r2SCAN predicts that a (11-20)-oriented surface of SrZn₂F₆ (space group P-31m) (5.3 Å film) has a calculated smallest direct gap of 5.409 eV.

HSE06+D3(BJ) gives a sheet of TiSnS₃Se (space group Cm) (2 layers) a calculated smallest direct gap of 1.295 eV.

HSE06 gives a (010)-oriented surface of Li₂PbGeS₃Se (space group Cm) (13.8 Å film) a calculated smallest direct gap of 2.959 eV.

HSE06 predicts that a (100) film of Fr₂SnI₄ (about 12 Å thick (on the ordered crystal's own axes)) has a calculated smallest direct gap of 1.870 eV.

mTASK gives SnSSe (space group F-43m) a calculated smallest direct gap of 1.789 eV.

r2SCAN gives a (100)-oriented surface of ordered InP₀.₆Sb₀.₄ (space group C2) (19.4 Å film) a calculated smallest direct gap of 1.001 eV.

HSE06 predicts that the (010) surface of Bi2SSe2 (space group Pnma) (8.1 Å film) has a calculated smallest direct gap of 2.338 eV.

r2SCAN+D3(BJ)-ATM predicts that a (100)-oriented surface of ordered K₀.₂Na₀.₈I (space group Immm) (6.9 Å film) has a calculated smallest direct gap of 3.627 eV.